With r²SCAN+rVV10, we obtain for I4/mmm In(101) on I4/mmm ZrH2(101), fit 3 an ideal work of separation of 1.70 J/m2, a shortest nearest-neighbour distance across the interface of 2.75 Å and a Φ(film) − Φ(substrate) of 0.0854 eV.
Calculations on InSb(100) with a monoclinic HfO<sub>2</sub>(11-1) overlayer with r²SCAN+rVV10 yield an ideal work of separation of 0.523 J/m2, a shortest nearest-neighbour distance across the interface of 2.30 Å and an interfacial dipole shift of -0.547 eV.
Calculations on InP(110) with an AlO<sub>2</sub>H(100) overlayer with r²SCAN+rVV10 yield an ideal work of separation of 0.640 J/m2, a shortest nearest-neighbour distance across the interface of 2.33 Å and an interfacial dipole shift of -0.898 eV.
Calculations on Cu(110) with a Zr<sub>2</sub>Se(010) overlayer with r²SCAN+rVV10 yield an ideal work of separation of 2.85 J/m2, a shortest nearest-neighbour distance across the interface of 2.60 Å and a Φ(film) − Φ(substrate) of -0.749 eV.
With r²SCAN+rVV10, we obtain for FeF<sub>2</sub>(001) with an AgInTe<sub>2</sub>(001) overlayer an ideal work of separation of 0.396 J/m2, a shortest nearest-neighbour distance across the interface of 2.45 Å and an interfacial dipole shift of 0.937 eV.
Calculations on the RhTe<sub>2</sub> bilayer with r²SCAN+rVV10 (remark: this method failed a lab check: work of separation) yield a W<sub>sep</sub> of 0.820 J/m2.
With r²SCAN+rVV10, we obtain for SrSiO<sub>3</sub>(10-1) with a Pt(111) overlayer (remark: this method failed a lab check: work of separation) an ideal work of separation of 0.843 J/m2.
Calculations on As<sub>2</sub>Te<sub>3</sub>(001) with a cubic ZrO<sub>2</sub>(111) overlayer with r²SCAN+rVV10 yield an ideal work of separation of 0.297 J/m2, a shortest nearest-neighbour distance across the interface of 2.74 Å and an interfacial dipole shift of 0.133 eV.
Calculations on Fm-3m Ag(111) on Cmc21 Si2N2O(010) with r²SCAN+rVV10 (remark: this method failed a lab check: work of separation) yield an ideal work of separation of 1.26 J/m2.
Calculations on cubic HfO<sub>2</sub>(110) with a SiO<sub>2</sub>(001) [P4<sub>1</sub>2<sub>1</sub>2] overlayer, fit 3 with r²SCAN+rVV10 yield an ideal work of separation of 2.69 J/m2, a shortest nearest-neighbour distance across the interface of 1.62 Å and an interfacial dipole shift of 3.56 eV.
With r²SCAN+rVV10, we obtain for LaOF(100) with a Nd<sub>2</sub>O<sub>2</sub>Se(01-11) overlayer, fit 3 an ideal work of separation of 1.09 J/m2, a shortest nearest-neighbour distance across the interface of 2.33 Å and an interfacial dipole shift of 1.64 eV.
Calculations on a film of Bi(0001) on SiO<sub>2</sub>(0001) (quartz type) with r²SCAN+rVV10 (remark: this method failed a lab check: a work of adhesion's change between two substrates) yield an ideal work of separation of 0.200 J/m2 and an interfacial work of adhesion (bounded above by 2γ of the metal) of 0.196 J/m2.
With r²SCAN+rVV10, we obtain for Pnnm FeP2(101) on Pm-3m SrTiO3(100) an ideal work of separation of 1.76 J/m2, a shortest nearest-neighbour distance across the interface of 1.68 Å and an interfacial dipole shift of 0.571 eV.
Calculations on PbPo(100) with an Ag(100) overlayer with r²SCAN+rVV10 (remark: this method failed a lab check: work of separation) yield an ideal work of separation of 1.07 J/m2.
Calculations on CdSnAs<sub>2</sub>(110) with an AlF<sub>3</sub>(10-14) overlayer, fit 2 with r²SCAN+rVV10 yield an ideal work of separation of 0.560 J/m2, a shortest nearest-neighbour distance across the interface of 2.23 Å and an interfacial dipole shift of 2.27 eV.
With r²SCAN+rVV10, we obtain for Fm-3m Pt(111) on Pca21 HfO2(110), fit 2 (remark: this method failed a lab check: work of separation) an ideal work of separation of 1.77 J/m2.
With r²SCAN+rVV10, we obtain for YCo<sub>5</sub>(10-10) with a TiSi(110) overlayer an ideal work of separation of 3.86 J/m2, a shortest nearest-neighbour distance across the interface of 2.24 Å and a Φ(film) − Φ(substrate) of -0.775 eV.
With r²SCAN+rVV10, we obtain for InP(110) with a ThOS(001) overlayer an ideal work of separation of 0.827 J/m2, a shortest nearest-neighbour distance across the interface of 2.60 Å and an interfacial dipole shift of -0.0702 eV.
Calculations on Fm-3m CaF2(111) on R-3m KNdTe2(0001) with r²SCAN+rVV10 yield an ideal work of separation of 0.171 J/m2, a shortest nearest-neighbour distance across the interface of 2.68 Å and an interfacial dipole shift of 0.0599 eV.
Calculations on bilayer TaNi2S2 with r²SCAN+rVV10 (remark: this method failed a lab check: work of separation) yield a W<sub>sep</sub> of 0.383 J/m2.
Calculations on monoclinic HfO<sub>2</sub>(11-1) with a SnO<sub>2</sub>(110) overlayer with r²SCAN+rVV10 yield an ideal work of separation of 2.61 J/m2, a shortest nearest-neighbour distance across the interface of 2.01 Å and an interfacial dipole shift of 0.458 eV.
With r²SCAN+rVV10, we obtain for a film of Y(0001) on anti-CdI2-structured Ta<sub>2</sub>C(01−12) an ideal work of separation of 3.25 J/m2, an interfacial work of adhesion (bounded above by 2γ of the metal) of 2.42 J/m2, a contact angle of 0 degrees and a film–substrate separation of 2.00 Å.
Calculations on YOF(0001) with a Ge<sub>4</sub>As<sub>2</sub>Te<sub>7</sub>(0001) overlayer with r²SCAN+rVV10 yield an ideal work of separation of 0.246 J/m2, a shortest nearest-neighbour distance across the interface of 3.06 Å and an interfacial dipole shift of 0.136 eV.
With r²SCAN+rVV10, we obtain for SrTiO<sub>3</sub>(110) with a CsS(011) overlayer an ideal work of separation of 0.434 J/m2, a shortest nearest-neighbour distance across the interface of 2.78 Å and an interfacial dipole shift of -1.93 eV.